| Crystal | Symmetry | Case | Functional | Remark | Result |
|---|---|---|---|---|---|
| a-In–Ga–Zn–O with cation ratio In:Ga:Zn = 4:1:1 | - | In atom (bonded to 6 O; 2.66 Å from the defect) at interstitial H (charge +1; as a hydroxyl; nearest metals In at 2.7 Å, In at 2.7 Å, In at 2.8 Å, In at 3.0 Å and In at 3.1 Å) | r2SCAN | not checked against measurements; a learned potential made the glass; the structure isn't a minimum in HSE06; includes a lasting rearrangement of the glass; without the cell's charged background, about 0.2 eV higher per unit of positive charge; with the core hole its sign may differ | initial-state In 1s binding-energy shift (relative to its element's mean in the defect-free film) 0.55 eV; initial-state In 1s binding-energy shift (relative to the same atom without the defect) 0.26 eV |
| benzaldehyde adsorbed on Si(100)-(2×1), with one Cl on each dimer atom | - | molecular adsorption, coverage 0.85 nm⁻² | r²SCAN+rVV10 | at best metastable, as a reacted form is lower in r2SCAN+rVV10 | net Bader charge on the adsorbate 0.02 e; vacuum level shift on adsorption -0.17 eV |
| NH₃* + O* → NH₂* + OH* step on the (110) surface of RhAl with mixed Al/Rh termination | - | - | RPBE//rev-vdW-DF2 | not checked against measurements | reaction energy (each species adsorbed separately) 0.38 eV |
| Au1 Na2 | I4/mcm | r2SCAN-relaxed structure | HSE06 + Boltzmann transport with a constant mean free path | not checked against measurements | transverse orbital magnetoresistance Δρ/ρ (averaged over three axes, with field times mean free path at 100 T nm) 2.2 %; transverse orbital magnetoresistance Δρ/ρ (averaged over three axes, with field times mean free path at 1000 T nm) 49 %; longitudinal orbital magnetoresistance Δρ/ρ (averaged over three axes, with field times mean free path at 100 T nm) 1.2 %; longitudinal orbital magnetoresistance Δρ/ρ (averaged over three axes, with field times mean free path at 1000 T nm) 16 % |
| melt-quenched amorphous InGaZnO₄ (quench rate 270 K/ps) | - | O atom (bonded to 2 In, 1 Ga and 1 Zn; 3.49 Å from the defect) at interstitial H (charge +1; as a hydroxyl; nearest metals Ga at 2.4 Å, In at 2.6 Å, In at 2.8 Å, Zn at 2.9 Å and Ga at 3.1 Å) | HSE06 on r²SCAN geometries | such values missed their lab check; a learned potential made the glass | quadrupole coupling C_Q of ¹⁷O 3.15 MHz |
| gaseous InF(NH2) | - | name: amidofluoroindium | ωB97X-D3(BJ) | - | In-F distance 1.972 Å; In-N distance 2.059 Å; F-In-N angle 112 degrees |
| epitaxial Ru strained to the in-plane lattice of Pd(110) | - | - | RPBE | the same calculation in r2SCAN+rVV10 missed its lab check on wetting; the slab's magnetism may be an artefact | energy per atom to bury the first monolayer under the substrate's top layer -0.50 eV |
| fluorite-type CoSi₂ | Fm3̄m | Co-site vacancy complexed with a Mo dopant on a Co site, in the energetically most favorable arrangement on its migration route | r2SCAN | not checked against measurements | relaxation volume 6.2 Å³ |
| bare NiSi(010), in the setting Pnma, whose b is the shortest axis | - | surface Ni atom (bonded to 4 Si, and to N of the adsorbate; 0.3 Å above the adsorbate-free surface's top heavy atom) beside intact adsorbed N2, coverage 0.89 per nm² | PBEsol ΔSCF on r²SCAN+rVV10 geometries | its lab check passed, but had no case like this; the thin slab distorts; the surface is metastable, as it has a lower form; its calibration, in a metal, may not carry over | core-level Ni 2p3/2 binding energy (from the Fermi level, calibrated to one measured line) 853.20 eV |
| gaseous SnCl3(OSiH3)⁺ | - | doublet, cation of: trichloro(siloxo)tin | ωB97X-D3(BJ) | the ion is at best metastable | highest Hirshfeld spin population on one Cl atom 0.01; Hirshfeld spin population on the siloxo ligand 0.98 |
| reaction Al(iPr-amd)(C2H5)* → Al(iPr-amd)* + C2H5* on Al/Ni-terminated NiAl(110) | - | iPr-amd: N,N'-diisopropylacetamidinate | harmonic transition-state theory on r²SCAN+rVV10//rev-vdW-DF2 | the same calculation in rev-vdW-DF2 missed its lab check on barriers | log10 of the forward rate constant in s⁻¹ (200 °C) 7.6; log10 of the forward rate constant in s⁻¹ (300 °C) 8.7; log10 of the forward rate constant in s⁻¹ (400 °C) 9.5; log10 of the backward rate constant in s⁻¹ (300 °C, per site at unit coverages) 9.9 |
| gas-phase reaction V(NEtMe)4 + HF → VF(NEtMe)3 + HNEtMe | - | - | ωB97M-V//PBE0-D3(BJ) | not checked against measurements | reaction enthalpy at 298 K -80.4 kJ/mol; Gibbs energy of reaction at 298 K and 1 bar -96 kJ/mol; Gibbs energy of reaction at 500 K and 1 bar -107 kJ/mol; Gibbs energy of reaction at 700 K and 1 bar -118 kJ/mol |